DFT results

compound, space group, system, functional, calculated band gap [eV], experiment
La2PtAuAl6, Cm, "(010) surface, 4.3 Å film", PBEsol, 0.00, -
GeBiSbTe4, R3m, "sheet, 1 layer", HSE06, 0.63, "bulk GeBiSbTe4 (trigonal, R-3m): band gap = 0.2 eV"